Calculations on orthorhombic ZnPt(NH₃)₄(C₂O₄)₂·4H₂O (Immm, orthorhombic) with r2SCAN shifted to the HSE06 gap + SOC yield a n_∞ of 1.59, a high-frequency dielectric constant of 2.52, a real part of the complex refractive index at 589 nm of 1.61, a long-wavelength birefringence of 0.166, a birefringence at 589 nm of 0.177 and an Abbe coefficient of 51.
Calculations on tetragonal Cd₂SiTe₄ (I4̄2m, tetragonal) with r2SCAN+rVV10 shifted to the HSE06 gap yield a n_∞ of 2.73, a high-frequency dielectric constant of 7.45, a real part of the complex refractive index at 589 nm of 3.06, a long-wavelength birefringence of 0.069, a birefringence at 589 nm of 0.055 and a photon energy at which the direct absorption coefficient reaches 1 μm⁻¹ of 2.53 eV.
With r2SCAN+U+rVV10 shifted to the HSE06 gap, we obtain for rhombohedral FeMn₃O₈ (R3̄m, rhombohedral) a n_∞ of 2.52, a high-frequency dielectric constant of 6.35, a real part of the complex refractive index at 589 nm of 2.69, a long-wavelength birefringence of 0.528, a birefringence at 589 nm of 0.609 and an Abbe coefficient of 11.
Calculations on orthorhombic Te₂SO₇ (Pmn2₁, orthorhombic) with r2SCAN+rVV10 shifted to the HSE06 gap yield a n_∞ of 2.02, a high-frequency dielectric constant of 4.08, a real part of the complex refractive index at 589 nm of 2.07, a long-wavelength birefringence of 0.023, a birefringence at 589 nm of 0.027 and an Abbe coefficient of 26.
Calculations on trigonal InSiSe₃ (P3̄1m, trigonal) with r2SCAN+rVV10 shifted to the HSE06 gap yield a n_∞ of 2.81, a high-frequency dielectric constant of 7.92, a real part of the complex refractive index at 589 nm of 3.18, a long-wavelength birefringence of 0.247, a birefringence at 589 nm of 0.345 and a photon energy at which the direct absorption coefficient reaches 1 μm⁻¹ of 2.35 eV.
Calculations on C10H10N6O (C2/c) with r2SCAN+rVV10 shifted to the HSE06 gap yield a n_∞ of 1.79, a high-frequency dielectric constant of 3.22, a real part of the complex refractive index at 589 nm of 1.84, a long-wavelength birefringence of 0.458, a birefringence at 589 nm of 0.520 and an Abbe coefficient of 22.
With r2SCAN+U shifted to the HSE06 gap, we obtain for orthorhombic VLi₅Cl₈ (Cmmm, orthorhombic) a n_∞ of 1.75, a high-frequency dielectric constant of 3.06, a real part of the complex refractive index at 589 nm of 1.78, a long-wavelength birefringence of 0.058, a birefringence at 589 nm of 0.072 and an Abbe coefficient of 32.
Calculations on trigonal ScNiIO₆ (P3̄1c, trigonal) with r2SCAN shifted to the HSE06 gap yield a n_∞ of 2.01, a high-frequency dielectric constant of 4.02, a real part of the complex refractive index at 589 nm of 2.05, a long-wavelength birefringence of 0.093, a birefringence at 589 nm of 0.095 and an Abbe coefficient of 32.